Simulation summary

Crystal & Symmetry & System & Theory & Distance from the Bi atom to its nearest neighbour, P (charge +2) [Å] & Displacement of the Bi atom from the lattice site (charge +2) [Å] & Distance from the Bi atom to its nearest neighbour, P (charge +1) [Å] & Displacement of the Bi atom from the lattice site (charge +1) [Å] & Distance from the Bi atom to its nearest neighbour, P (charge 0) [Å] & Displacement of the Bi atom from the lattice site (charge 0) [Å] \\
\hline
cubic GaAl$_{3}$P$_{4}$ & P-43m, cubic & Bi replacing Ga, ordered alloy & DD-RSH-CAM & 2.58 & 0.00 & 2.63 & 0.01 & 2.69 & 0.01 \\